Simulation summary

Q: What does PBEsol on rescaled r²SCAN geometries give for a freestanding (0001) thin film (t = 3.02 nm) of MoP (#187) (19 atomic layers, both faces Mo-terminated, with 5.5 H atoms/nm² adsorbed in an ordered layer on the top face, 300 K, current along [11-20]) (remark: not checked against measurements)?
A: The width-normalised ballistic conductance for a chemical potential shift of -0.2 eV is 21.0 G₀/nm, the width-normalised ballistic conductance for a chemical potential shift of -0.1 eV is 21.4 G₀/nm, the width-normalised ballistic conductance for a chemical potential shift of +0.1 eV is 20.3 G₀/nm and the width-normalised ballistic conductance for a chemical potential shift of +0.2 eV is 19.1 G₀/nm.